Calculated properties

1. CsRbK4Te2H2 (I4/mmm): LDA volume 30 Å³/atom
2. NbCrC2 (P4/mmm): r2SCAN volume 10 Å³/atom
3. MgAg2GeSe4 (I-42m), on the lattice of MgAg2SnSe4: LAK theoretical bandgap 0.8 eV
4. Cd2Hg2ZnTe5 (Imm2): r2SCAN (remark: without LO-TO splitting) top zone-centre optical mode 172 cm⁻¹
5. Y3Sc2InN6 (C2/m), uniaxially strained by +1.2% along [010]: TPSSh theoretical smallest direct gap 1.359 eV
6. Pb5SSe4 (R3m): HSE06 theoretical bandgap 1.4 eV
7. Ga4AlPAs4 (R3m), (0001) in-plane biaxial strain of -2.25%: HSE06 theoretical bandgap 1.7 eV
8. BaAgSbSe3 (P21/m): PBEsol lowest ω_opt(Γ) (< 0 if imaginary) 32.09 cm⁻¹